Computed values

Formula	Symmetry	Method	Remark	Result
Bi₃Rb₂	Fmmm, orthorhombic	r2SCAN+rVV10	-	shear elastic modulus 5 GPa; modulus of elasticity in tension 14 GPa
Ni-lizardite (nickel silicate hydroxide)	-	r2SCAN+U+rVV10	the magnetic order is undecided	net magnetic moment μ 0.33 μB per atom